Calculated properties

When V₂PdAg (C2/m, monoclinic) is calculated with optB86b-vdW, the density of states within about 0.4 eV of the Fermi level is 1.146 states/eV per atom.
When La₂Fe₂CoPtB₄ (C222, orthorhombic) is calculated with r2SCAN, the bulk modulus is 140 GPa.
We ran PBEsol on the (010) Cd₄ZnSe₂Te₃ surface (Imm2, orthorhombic) (6.6 Å thick layer) and found that its electron affinity is 4.0 eV.
We ran PBEsol on the (001) Cu₂Al surface (I4₁/amd, tetragonal) (11.1 Å thick layer) and found that its surface energy is 1.6 J/m2.
We ran PET-MAD-S 1.6 (machine-learned potential) on Al substituting for Au in Y7Au2Te2 (Imm2) (1 in 6) and found that its substitution energy is 1.0 eV.
We ran LDA on the (101) MgZrAg surface (P4/nmm, tetragonal) (12.6 Å thick layer) and found that its theoretical band gap is 0.0 eV.
We ran HSE06 on the (11-20) surface of KSrSb (P63/mmc) (11.5 Å film) and found that its theoretical smallest direct gap is 0.619 eV.
When the V_{As}⁰ defect in SrBeAsH (P3m1, trigonal) (simulation box of 36 atoms) is calculated with TASK, the net spin moment of the cell is 1 μB and the largest spin moment on one atom is 0.035 μB.
We ran HSE06 on the (010) eta-AuSn₄ surface (Ccce, orthorhombic) (11.7 Å thick layer) and found that its theoretical band gap is 0.0 eV.
We ran r2SCAN on a (101)-oriented slab of Ir₃Si (thickness: approx. 11 Å) and found that its work function is 5.1 eV.
We ran HSE12s on the Cd_{Mg} defect (site 1 of 3) in SrMg₆Ga₂ (P4/mmm, tetragonal) (1 of 24 replaced) and found that its density of states within about 0.4 eV of the Fermi level is 0.340 states/eV per atom.
When the Ag_{Zn}⁰ defect (next to 12 Zn) in HfAgZn₁₄ (Amm2, orthorhombic) (32-atom cell, chemical potentials of the pure elements) is calculated with PET-OMAD-S (machine-learned potential), the formation energy is -0.2 eV.
We ran PBEsol on the (11-20) ScHf₂N₃ surface (P-3m1, trigonal) (9.5 Å thick layer) and found that its work function is 3.0 eV.
When Ca₆Zn₅Sn (Immm, orthorhombic) is calculated with PET-OMat-S (machine-learned potential) (remark: without LO-TO splitting), the highest zone-center phonon is 183 cm-1.
When the (100) SrIn₂Bi surface (Pmmn, orthorhombic) (9.7 Å thick layer) is calculated with r2SCAN, the mean distance to the nearest neighbour is 3.152 Å, the distance between the film's outermost nuclei is 7.454 Å and the shortest distance between two atoms is 3.003 Å.
We ran PBEsol on the (11-20) Cd₂SnS₂Se surface (P3m1, trigonal) (7.9 Å thick layer) and found that its surface energy is 0.4 J/m2.